a learned potential (on structures that it relaxed and DFT didn't) predicts that GdY3Fe4O12 [Pm] (ion: H, by: interstitial, directions: 3) has a migration barrier for interstitial H in all three directions, by a learned potential of 0.611 eV.